DFT (r2SCAN) predicts that a single Cl atom inserted into amorphous Ta$_{50}$C$_{25}$N$_{25}$ (in one cell, at the highest saddle of the easiest endless path, with nearby atoms Ta 2.44, Ta 2.48, C 2.49, Ta 2.51, Ta 2.62, N 2.70, C 2.76, N 2.77, C 2.79, Ta 2.83, Ta 3.00 Å away, without zero-point energy) (remark: not checked against measurements; for H in metallic glasses such barriers are mostly above the measured ones; a learned potential made the glass) has an activation energy Q$_{p}$ for permeation from gaseous Cl$_{2}$ on a per-atom basis of 4.29 eV.

DFT (r2SCAN) predicts that a single S atom inserted into amorphous Ti$_{37}$Al$_{27}$C$_{36}$ (in one cell, at the highest saddle of the easiest endless path, with nearby atoms Al 2.24, Al 2.25, Al 2.35, Ti 3.14, Ti 3.14, Ti 3.28 Å away, without zero-point energy) (remark: not checked against measurements; a cell of the glass isn't fully settled; the settled glass's own saddles weren't calculated, which makes the barrier unsure; for H in metallic glasses such barriers are mostly above the measured ones; a learned potential made the glass) has an E$_{a}$ per atom for permeation from triplet S$_{2}$(g) of -0.03 eV.

RPBE on rescaled r2SCAN geometries gives an extra H atom in amorphous Ta4N (mean over cells, without zero-point energy) (remark: not checked against measurements; for H in metallic glasses such barriers are mostly above the measured ones; a learned potential made the glass) an activation energy Q$_{p}$ for permeation from gaseous H$_{2}$ on a per-atom basis of 0.27 eV and an activation energy for diffusion Q$_{d}$ of 0.63 eV.

PBEsol on rescaled r2SCAN geometries predicts that a single He atom inserted into amorphous TaN (mean over sampled cells, zero-point vibrations neglected) (remark: not checked against measurements; one hop may have a higher saddle; an unconverged hop may be higher; the chain of hops may not join up in DFT; for H in metallic glasses such barriers are mostly above the measured ones; a learned potential made the glass) has a permeation activation energy E$_{perm}$ per helium atom, from the gas phase of 3.69 eV and an activation energy for diffusion Q$_{d}$ of 3.01 eV.

PBEsol on rescaled r2SCAN geometries gives a single O atom inserted into amorphous Ti$_{35}$Al$_{15}$N$_{50}$ (single cell, highest saddle along the lowest-barrier percolating path, neighbours Al at 1.75, 1.81, 1.93, 2.18 Å, no ZPE) (remark: not checked against measurements; the glass itself settled at a saddle, which makes this unsure; one hop may have a higher saddle; for H in metallic glasses such barriers are mostly above the measured ones; a learned potential made the glass) an E$_{a}$ per atom for permeation from triplet O$_{2}$(g) of -2.07 eV and an activation energy for diffusion Q$_{d}$ of 3.10 eV.

DFT (r2SCAN) gives a single C atom inserted into amorphous MoN (in one cell, at the highest saddle of the easiest endless path, with nearby atoms N 1.95, N 1.97, Mo 2.01, Mo 2.10, Mo 2.15 Å away, without zero-point energy) (remark: not checked against measurements; for H in metallic glasses such barriers are mostly above the measured ones; a learned potential made the glass) an E$_{a}$,perm per atom (diamond reference) of 3.46 eV.